Calculated properties

Formula & Space group & System & Theory & Remark & Theoretical E$_g$ (direct) [eV] \\
\hline
SnCSi & P3m1 & (11-20) surface plane, 7.3-Å-thick slab & HSE & doubtful: the step to a band edge, which was taken from another method's bands, may not hold here & 0.856 \\